The O–N complex ($\mathrm{O_{i}}$–$\mathrm{N_{i}}$) in diamond cubic elemental silicon (q = +1, point group Cs) was studied in PBEsol at r²SCAN's lattice, where its mean bond length d_N–Si from the defect N to its 3 nearest Si atoms (64-atom host supercell, 1×1×1 k-mesh) equals 1.744 angstrom and its mean bond length d_O–Si from the defect O to its 2 nearest Si atoms (64-atom host supercell, 1×1×1 k-mesh) equals 1.779 angstrom.